Computed values

According to r²SCAN, Zr2VMo3 (R-3m) has a Drude plasma frequency of 4.41 eV, a vF,rms of 4.29 ×10⁵ m/s, a ρ·λ of 12.4 ×10⁻¹⁶ Ω m², a plasma frequency along the direction where it is lowest of 3.57 eV, a maximum Drude plasma frequency of 4.78 eV and a ρ × λ (best axis) of 10.8 ×10⁻¹⁶ Ω m².
At the r2SCAN+rVV10 level, Fr2TeBr4Cl2 (I4/mmm) shows a mean atoms-in-molecules (AIM) charge on Fr of 0.87 e, a mean atoms-in-molecules (AIM) charge on Te of 1.55 e, a mean atoms-in-molecules (AIM) charge on Br of -0.52 e and a mean atoms-in-molecules (AIM) charge on Cl of -0.61 e.
At the r²SCAN level, tetragonal Ga₂CuHf (#123) shows an ε1 at 633 nm of 8.0 and an imaginary part of the dielectric function at 633 nm of 19.
At the r²SCAN level, cubic ScYF₆ (#225) shows a shear elastic modulus of 35.7 GPa, a Young's modulus of elasticity of 94.2 GPa, a Poisson coefficient of 0.32, a ρ of 2.79 g cm⁻³, a hydrostatic bulk modulus of 87.1 GPa and a universal anisotropy of 7.5.
At the r²SCAN level, cubic MnTeS (#216) shows an electron effective mass mn* (density of states) of 2.1 m_0, an effective density of states in the conduction band at 300 K of 7.8e+19 per cm³, an energy separation to the next conduction band of the same spin of 0.00 eV, a hole effective mass of 0.85 m_0, a density of states effective mass of holes of 2.4 m_0 and a valence band effective density of states Nv at 300 K of 9.2e+19 per cm³.
According to HSE, trigonal MnTmCsBr₆ (#149) (remark: 4f levels left out) has a calculated bandgap energy of 4.94 eV.
According to r2SCAN+rVV10 shifted to the HSE06 gap, trigonal BiPbCsI₆ (#149) has a lowest photon energy with direct absorption coefficient α_dir ≥ 1 μm⁻¹ of 3.43 eV, a calculated absorption onset relative to the band gap of 0.18 eV, a lowest photon energy with direct absorption coefficient α_dir ≥ 10 μm⁻¹ of 3.66 eV, a direct absorption coefficient at 589 nm of 0.00 per μm and a theoretical maximum power conversion efficiency of a 0.5 μm thick solar cell from direct absorption of 1.7 %.
At the r2SCAN+rVV10 level, triclinic SmPSe₄ (#2) shows a ΔEf of -1.00 eV atom⁻¹.
According to r2SCAN+U, Co2SiO4 (Imma) has a ΔE_hull of 23 meV per atom and a ρ of 5.03 g cm⁻³. Experimentally, Co2SiO4 (Imma) has a density of 5.044 g/cm³ (beta (modified spinel), from unit cell).
According to r²SCAN, Fr3Sr2F7 (I4/mmm) has a ΔE_hull of 5 meV per atom, a ρ of 5.74 g cm⁻³ and a heat of formation with spin-orbit effects included of -3.495 eV atom⁻¹.
According to r²SCAN, Cs2KF3 (Immm) has an electron band mass of 0.46 m_0.
At the r²SCAN level, orthorhombic Sn₆NiLu₂ (#65) shows a Lu-site Vzz of 1.64 ×10²¹ V/m², a Lu quadrupolar asymmetry parameter ηQ of 0.06, a Lu quadrupolar coupling magnitude of 139 MHz, a Lu NQR frequency ν_NQR (highest line) of 29.7 MHz, a Ni-site Vzz of -2.11 ×10²¹ V/m² and a Ni quadrupolar asymmetry parameter ηQ of 0.02.